First-principles data

Crystal & Symmetry & Case & Method & Remark & Result \\
\hline
CuAu-I ordered InGaAs2 & P-4m2 & vanadium (V, which isn't a vacancy) on Ga's site, an ordered alloy, in its lowest form at each charge & DD-r2SCAN & not checked against measurements & Ω$_{rel}$ at q = 0 1.5 Å3; slope of the defect formation energy versus biaxial strain in the (001) plane (tensile positive) for charge state 0 -21 meV/%; ∂E$_f$/∂ε under uniaxial stress along [100] (tetragonal cell, tensile ε positive), q = 0 -10 meV/% \\
zinc-blende SiGe & - & Fe on the Si site, an ordered alloy, in its lowest form at each charge & DD-r2SCAN & not checked against measurements & relaxation volume in charge state -1 with the Fermi level at the valence band maximum 3.3 Å3; charge-state -1 relaxation volume, Fermi level pinned to the conduction band edge 6.0 Å3; linear strain dependence of the formation energy under in-plane biaxial tension on (001), defect charge -1, Fermi level pinned at the valence band edge -23 meV/%; ∂E$_{form}$/∂ε for [110] uniaxial loading with free lateral relaxation, tensile strain positive, charge -1, Fermi energy at the VBM -11 meV/% \\
4H-SiC & - & Ti–Si complex (Ti$_{Si}$–Si$_{C}$), in its lowest form at each charge & r2SCAN & not checked against measurements & relaxation volume in charge state +1 with the Fermi level at the valence band maximum 18.3 Å3; charge-state +1 relaxation volume, Fermi level pinned to the conduction band edge 18.7 Å3; linear strain dependence of the formation energy under in-plane biaxial tension on (001), defect charge +1, Fermi level pinned at the valence band edge -721 meV/%; ∂E$_{form}$/∂ε for [100] uniaxial loading with free lateral relaxation, tensile strain positive, charge +1, Fermi energy at the VBM -288 meV/% \\
diamond-cubic Ge & - & S–In complex (S$_{Ge}$–In$_{Ge}$), in its lowest form at each charge & HSE06 & - & Ω$_{rel}$ at q = 0 14.0 Å3; slope of the defect formation energy versus biaxial strain in the (001) plane (tensile positive) for charge state 0 -82 meV/%; dE_f/dε for uniaxial stress ∥ [110] (ε > 0 in tension, q = 0, min. over orientations) -61 meV/%; strain sensitivity of the defect formation energy under [110] uniaxial tensile stress, signed maximum over orientations (q = 0) -19 meV/% \\